Calculated properties

With r²SCAN+rVV10, we obtain for monoclinic Sn2OH2 (C2/m) (on the lattice of Sn2OF2) (remark: without LO-TO splitting) a highest optical phonon frequency at Γ of 1315 cm-1.
With PBEsol, we obtain for orthorhombic MgZn2Te3 (magnesium zinc telluride) (Cmc2_1) (remark: without LO-TO splitting) a highest optical phonon frequency at Γ of 247 cm-1.
Calculations on orthorhombic intermetallic Mg2RuIn (Imm2) with PBEsol (remark: without LO-TO splitting) yield a highest optical phonon frequency at Γ of 314 cm-1.
With GFN1-xTB (tight binding), we obtain for rhombohedral ordered Ge0.375Sn0.625 (R3m) (remark: without LO-TO splitting) a highest optical phonon frequency at Γ of 232 cm-1.